Calculated properties

r2SCAN run on a-Ga-Zn-O (cation ratio Ga:Zn = 1:2), Zn atom (neighbours O at 1.85, 1.87 and 1.99 Å; nearest metal Zn at 3.08 Å; 4.14 Å from the defect) at an O vacancy (charge +1; the missing O was bonded to 4 Zn; nearest metals Zn at 1.8 Å, Zn at 2.2 Å, Zn at 2.2 Å, Zn at 2.5 Å and Zn at 3.3 Å) (remark: not checked against measurements; a learned potential made the glass; it may ionize in a larger cell; the isotropic part lacks core polarization; this form is never the stable one in HSE06) finished: a_iso(⁶⁷Zn) = 22.2 MHz, smallest-magnitude ⁶⁷Zn A-tensor principal component = 21.6 MHz, ⁶⁷Zn HFC tensor principal value of intermediate magnitude = 22.1 MHz, ⁶⁷Zn hyperfine tensor eigenvalue of greatest magnitude = 22.9 MHz
HSE06 on r2SCAN geometries run on a-In-Zn-O (cation ratio In:Zn = 1:2), Zn atom (neighbours O at 1.93, 1.99 and 2.02 Å; nearest metal In at 2.80 Å; 1.91 Å from the defect) at an O vacancy (charge +1; the missing O was bonded to 4 Zn; nearest metals Zn at 1.9 Å, Zn at 1.9 Å, Zn at 2.0 Å, Zn at 2.4 Å and Zn at 3.4 Å) (remark: not checked against measurements; a learned potential made the glass; it may ionize in a larger cell; the isotropic part lacks core polarization; this form is never the stable one in HSE06) finished: a_iso(⁶⁷Zn) = 114 MHz, smallest-magnitude ⁶⁷Zn A-tensor principal component = 108 MHz, ⁶⁷Zn HFC tensor principal value of intermediate magnitude = 111 MHz, ⁶⁷Zn hyperfine tensor eigenvalue of greatest magnitude = 124 MHz